Computed values

According to r²SCAN+rVV10, tris(acetylacetonato)iridium adsorbed on clean (100) surface of TiN (1.78 nm² cell) (remark: the adsorbed molecule has a nearly broken bond) has a shortest distance from the molecule's O to the surface's Ti of 2.00 Å, a shortest distance from the molecule's Ir to the surface's N of 2.13 Å, a shortest distance from the molecule's C to the surface's Ti of 2.42 Å, a maximum adsorption-induced Ir–O bond stretching in the molecule of 137 % and a Bader charge of the adsorbate of -1.69 e.